Within SevenNet-l3i5+D3(BJ) (machine-learned potential), V_Al^0 in AlN (36-atom supercell, Al-rich conditions) is found to have a formation enthalpy of 10.17 eV.

Within PBE, the InGaAl2N4 (11-20) surface (space group P3m1, No. 156) (film thickness 6.5 Å) is found to have an IP of 5.57 eV.

Within LDA, the (110) surface of anatase-type ZrO2 (space group I41/amd) (4.2 Å film) is found to have a specific surface energy of 2.02 J/m^2. When ZrO2 (monoclinic, P21/c) is measured, the mean surface energy is 2.9 J/m² (surface enthalpy, hydrated surface, averaged over facets, calorimetry on nanoparticles).

Within PBE+D4, the Na2LiN3O6 (0 1 0) surface (space group Imm2, No. 44) (film thickness 10.3 Å) (remark: doubtful: it includes the strain energy of another functional's geometry) is found to have a specific surface energy of 0.25 J/m^2.

Ge substituting for B (next to 2 P and 2 Sb) in AlB3P2Sb2 (space group Cmm2) (1 in 12) was studied in optB88-vdW, where its density of states within about 0.4 eV of the Fermi energy equals 0.101 states/eV per atom.

P_Cl^0 in Ba2PCl (space group R-3m, No. 166) (28-atom supercell, referenced to the pure elements) was studied in MACE-MPA-0 (machine-learned potential), where its formation enthalpy equals 2.93 eV.

Within PBE, F substituting for C (site 3 of 4) in Zr2Ta5C7 (space group C2/m) (1 in 21) is found to have an energy of substitution of -2.19 eV.

Within LDA, a free-standing 2D crystal of WMoS3Te (space group Pm, No. 6) (number of layers: 2) (remark: doubtful) is found to have an electron affinity χ of 5.44 eV.

Within LAK, the rock-salt PbS (0 0 1) surface (film thickness 8.8 Å) is found to have an IP of 4.55 eV. In the lab, PbS (Fm-3m) shows an ionisation energy of 5 eV (photoemission threshold).

Pt_Ni in NiIn2 (space group I4/mcm, No. 140) (site fraction 1/8) was studied in TPSS (remark: doubtful: it includes the strain energy of another functional's geometry), where its energy of substitution equals -0.78 eV.

Within r²SCAN, the β-PtI2 (0 1 0) surface (film thickness 12.8 Å) is found to have an electron affinity χ of 5.07 eV.

Within r²SCAN, a free-standing 2D crystal of NiGa2S4 is found to have an electron affinity χ of 3.84 eV.

Within TPSS, a free-standing 2D crystal of Sn2SSe3 (space group Cm, No. 8) (number of layers: 3) (remark: doubtful) is found to have an electron effective mass m* of 0.40 m_0.

CsHgF3 (space group P4/mmm) (under -1.2% of biaxial strain in the (001) plane) was studied in PBE, where its calculated largest E_g near the Fermi energy equals 0.566 eV and its calculated occupied-unoccupied gap equals 0.566 eV.

Within PBEsol, the 3R-CaSi2 (10-11) surface (film thickness 16.1 Å) is found to have a specific surface energy of 1.02 J/m^2.

the oP10-FeB4 (0 1 0) surface (film thickness 7.9 Å) was studied in PBE (remark: doubtful), where its density of states within about 0.2 eV of the Fermi energy equals 0.369 states/eV per atom.

Within r2SCAN+rVV10, the α-MoB2 (11-20) surface (film thickness 4.5 Å) is found to have a density of states within about 0.2 eV of the Fermi energy of 0.564 states/eV per atom.

Within PBE, W_V in VTaC2 (space group P4/mmm, No. 123) (dopant: W, 12.5%) is found to have a density of states within about 0.4 eV of the Fermi energy of 0.493 states/eV per atom.

PtCuTeS (space group I-4m2, No. 119) was studied in PBEsol (remark: doubtful: the cell and its end members may not have kept one structure), where its energy of mixing ΔE_mix (reference states: PtCuTe2 and PtCuS2, both in space group P4/mmm) equals 68.31 meV atom⁻¹.

Within PBE, a neutral Bi vacancy in Au2Bi (space group Fd-3m) (24-atom cell) (remark: doubtful) is found to have a density of states within about 0.4 eV of the Fermi energy of 0.334 states/eV per atom.

Nb6PbSi (space group Pm-3, No. 200) was studied in PBE, where its shear modulus (VRH average) equals 61.86 GPa, its Young's modulus (Voigt–Reuss–Hill average) equals 164.9 GPa, its ν (Hill average) equals 0.333, its longitudinal wave velocity of the polycrystalline aggregate equals 5.214 km s⁻¹, its polycrystalline shear wave velocity equals 2.609 km s⁻¹ and its Debye temperature from elastic constants equals 331.8 K.

A free-standing 2D crystal of Hf3S4Se2 was studied in HSE06, where its electron affinity χ equals 4.79 eV.

Within PBEsol, the (11-20) surface of WC-type MoN (space group P-6m2) (12.8 Å film) is found to have a density of states within about 0.2 eV of the Fermi energy of 0.568 states/eV per atom.

Nb2CN (space group P3m1, No. 156) was studied in PET-MAD-S 1.6 (machine-learned potential), where its mean atomic volume equals 13.7 Å³ per atom.